First-principles data

Task: estimate the DFT-LDA result for a (1 1 0)-oriented surface of tetragonal Ti₃Nb₂Ru₅ (P4/mmm, No. 123) (film thickness 8.7 Å).
Answer: vacuum work function 4.31 eV

Task: estimate the r2SCAN meta-GGA result for a (1 1 0)-oriented surface of cubic AuSb (Fm3̄m, No. 225) (film thickness 6.0 Å) (remark: doubtful).
Answer: vacuum work function 4.56 eV

Q: What does HISS give for the (100) surface of ZnAl (P4/nmm) (9.8 Å film) (remark: doubtful)?
A: The vacuum work function is 4.15 eV.

Q: What does DFT (PBEsol) give for a (110) thin film of ThSb (approximately 11 Å thick)?
A: The vacuum work function is 3.57 eV.

Q: What does DFT (PBEsol) give for a (110) film of MoPtPd (about 11 Å thick (on the ordered crystal's own axes), with Ni for the outermost Pd)?
A: The vacuum work function is 5.16 eV.

Q: What does DFT (PBEsol) give for a (0 1 0)-oriented surface of orthorhombic V₂TiMoO₈ (Cmm2, No. 35) (film thickness 9.9 Å)?
A: The vacuum work function is 4.97 eV.

Task: estimate the r²SCAN+D3(BJ) result for the (100) surface of Nb3Ge2 (P4/mbm) (3.4 Å film).
Answer: vacuum work function 4.34 eV

Task: estimate the r2SCAN meta-GGA result for a (1 0 0)-oriented surface of tetragonal FePd₂Ni₅ (I4/mmm, No. 139) (film thickness 9.1 Å).
Answer: vacuum work function 4.77 eV

Task: estimate the r2SCAN meta-GGA result for a (1 1 0)-oriented surface of tetragonal Ti₄MnRh₃ (P4/mmm, No. 123) (film thickness 6.3 Å).
Answer: vacuum work function 4.37 eV

Q: What does r²SCAN+SOC give for the (001) surface of Au6Cu5 (Immm) (17.8 Å film)?
A: The vacuum work function is 4.97 eV.

Task: estimate the HISS result for the (001) surface of YGeBi (Cmcm) (8.3 Å film).
Answer: vacuum work function 3.75 eV

Task: estimate the AM05 result for a (101̄0)-oriented surface of rhombohedral LaPdAg₂In₄ (R3̄m, No. 166) (film thickness 4.0 Å).
Answer: vacuum work function 3.54 eV